First-principles data

## amorphous InGaZnO$_{4}$ cooled from the melt at 3 K/ps, Zn atom (bonded to 4 O; 2.37 Å from the defect) at interstitial H (charge -1; as a hydroxyl; nearest metals Ga at 2.3 Å, Zn at 2.4 Å, Zn at 2.5 Å, Zn at 2.6 Å and In at 2.6 Å)
r2SCAN meta-GGA results
remark: not checked against measurements; a learned potential made the glass; it may ionize in a larger cell; metals trap two of the electrons, and in HSE06 such forms are almost never as stable as charge +1; without the cell's charged background, about 0.2 eV higher per unit of positive charge; with the core hole its sign may differ
initial-state Zn 1s binding-energy shift (relative to its element's mean in the defect-free film): -0.21 eV
initial-state Zn 1s binding-energy shift (relative to the same atom without the defect): 0.14 eV

## amorphous Ga-Zn oxide (Ga:Zn = 1:2), Zn atom (bonded to 4 O; 3.40 Å from the defect) at interstitial H (charge -1; as H on metal; nearest metals Ga at 1.6 Å, Zn at 1.7 Å, Zn at 2.8 Å, Ga at 3.1 Å and Zn at 3.4 Å)
r2SCAN meta-GGA results
remark: not checked against measurements; a learned potential made the glass; usually not the lowest form at this charge; includes a lasting rearrangement of the glass; without the cell's charged background, about 0.2 eV higher per unit of positive charge; with the core hole its sign may differ
initial-state Zn 1s binding-energy shift (relative to its element's mean in the defect-free film): -0.23 eV
initial-state Zn 1s binding-energy shift (relative to the same atom without the defect): -0.05 eV

## amorphous multicomponent oxide with In, Ga and Zn cations in a mole ratio of 1:1:4, Zn atom (bonded to 4 O; 3.56 Å from the defect) at an O vacancy with one H 3.4 Å away (charge -1; as H on metal; the missing O was bonded to 1 Ga and 2 Zn; the metals nearest to the vacant site are Zn at 1.6 Å, Zn at 1.7 Å, Zn at 2.1 Å, Zn at 2.2 Å and Zn at 3.3 Å)
r2SCAN meta-GGA results
remark: not checked against measurements; a learned potential made the glass; it may ionize in a larger cell; metals trap two of the electrons, and in HSE06 such forms are almost never as stable as charge +1; includes a lasting rearrangement of the glass; without the cell's charged background, about 0.2 eV higher per unit of positive charge; with the core hole its sign may differ
initial-state Zn 1s binding-energy shift (relative to its element's mean in the defect-free film): 0.16 eV
initial-state Zn 1s binding-energy shift (relative to the same atom without the defect): -0.12 eV